DFT results

DFT-PBEsol predicts that randomly placed Ti atoms on W sites in W (Im-3m) (6.0 per 100 lattice sites) has a typical d_NN(Ti–Ti) of 3.21 Å, a typical distance d(Ti–W) to the closest W atom of 2.72 Å and a typical d_NN(W–W) of 2.71 Å.